Computed values

PBEsol run on ordered In0.5Ga1.5O3 (space group Cm), at 3 GPa finished: longest Ga–neighbour distance in the first coordination sphere = 2.076 Å, relative volume change = -7.613 %
PBE run on PtNa2C2 (space group P-3m1) finished: calculated Eg (direct) = 0.373 eV